r2SCAN+SOC run on In3PtIr2Mg3 in P-62m, (10-10) surface plane, 13.2 Å film finished: E_vac − EF = 4.12 eV
HSE06 run on GaPdSc in Pnma, (001) surface plane, 15.0 Å film finished: E_vac − EF = 4.42 eV
r2SCAN run on Bi5Sb3O14 in P-1 finished: volume = 15.4 A^3/atom
HISS run on Ba2MgF6, (100) film, about 8 Å thick (on the ordered crystal's own axes) finished: calculated energy gap = 8.54 eV
r2SCAN+rVV10 run on NiNbAs in Pnma, (001) surface plane, 3.6 Å film finished: E_vac − EF = 3.96 eV
rVV10 run on Zr2PS2 in R-3m, N on the S site, 1 in 14 finished: energy of substitution = 0.83 eV
HSE06 run on SnTl2SrCl6 in R3, Br on the Cl site (site 2 of 2), 1 in 18 finished: calculated maximum gap around the Fermi energy = 4.282 eV, calculated energy separation between the highest filled and lowest empty states = 4.282 eV
HSE06 run on ordered Sc2Te0.5Se2.5 in C2 finished: mass density = 4.620 g/cm³, nearest-neighbor distance averaged over all atoms = 2.690 angstrom, cell parameter a = 11.85 angstrom, lattice constant b = 6.837 angstrom, c lattice constant = 7.463 angstrom, conventional unit-cell parameter β = 123.4 deg
BEEF-vdW run on PtHf4Se6Te4 in P3m1 finished: average DOS within approximately ±0.4 eV of the Fermi level = 0.215 states/eV per atom
r2SCAN+SOC run on Sn2Ru3S2 in R-3m finished: average DOS within approximately ±0.4 eV of the Fermi level = 0.922 states/eV per atom
r2SCAN run on CrTl2AgCl6 in C2/m, neutral Cl self-interstitial, 30-atom cell, from the pure elements finished: defect formation enthalpy ΔHf = 0.99 eV
HSE06 run on Ni2TaHf3 in Fmm2, (110) surface plane, 8.8 Å film finished: average DOS within approximately ±0.2 eV of the Fermi level = 0.675 states/eV per atom